Computed values

formula  system  theory  remark  outward kinetic energy left to the P once it has escaped (estimated after a recoil of 6.967 eV) [eV]  outward kinetic energy left to the P once it has escaped (estimated after a recoil of 7.362 eV) [eV]  outward kinetic energy left to the P once it has escaped (estimated after a recoil of 12.27 eV) [eV]
InP(110) surface without adsorbates  recoil ejection of P from the surface, recoil of an P lying 0.01 Å below the topmost atom (3 P-In bonds to the surface) at 50° to the outward normal, random open azimuth, 1.47 nm² supercell at 0 K  r2SCAN molecular dynamics  not checked against measurements  0.04  0.39  3.77